B2O4V [C2/c, #15] by DFT-HSE06 → calculated smallest direct gap 4.90 eV, crystal density 4.07 g cm⁻³, decomposition energy ΔEd (compound minus competing phases) -9 meV atom⁻¹
GaAlO2 [R-3m] by r²SCAN+rVV10 → elongation ratio of the Wulff shape 1, flatness of the crystal's equilibrium form 1.504, surface area fraction of the dominant form on the equilibrium crystal shape 31 %, average surface energy γ_avg of the Wulff particle 1.44 J/m^2, E_f of a 5 nm nanoparticle -2.342 eV atom⁻¹, sphericity (Wulff construction) 0.88
NaCaAsO4 [Pnma], (010) surface, on: cation by DFT-r2SCAN → E_ads(H2O) on a metal or metalloid ion -1.52 eV, E_ads(NH3) on a metal or metalloid ion -0.94 eV, H2O adsorption energy minus NH3 adsorption energy on a metal/metalloid cation -0.58 eV
Pt5SbSi [P4/mmm, #123], (112) slab by DFT-r2SCAN → surface formation energy 1.3 J/m^2
Ti3GeO8 [P2/m], neutral O vacancy by DFT-r2SCAN → vacancy-induced Δμ_tot 0.00 Bohr magnetons
double perovskite AgBr6Cs2Sc by HSEsol → average volume per atom 32 Å^3/atom
O4PtSn [I41md, #109] by DD-r²SCANH with spin-orbit coupling → calculated E_gap 2.8 eV
Ag2SnSeS2 [Cmc21] by a fit to the RPA's screening (on r²SCAN's bands) → screening parameter 1.21 Å⁻¹